Formula & Space group & Functional & Result \\
\hline
Sc$_{2}$PdGe$_{2}$ & P4/mbm, #127 & DFT-r2SCAN & ⟨ε$_{2}$^inter⟩ (800–2500 nm) 24 \\
Sc$_{2}$Ni$_{3}$Pd$_{3}$ & Pmmm, #47 & DFT-r2SCAN & resistivity × MFP, worst axis 13.4 ×10⁻¹⁶ Ω m²; transport spin polarization P$_{t}$ 10 % \\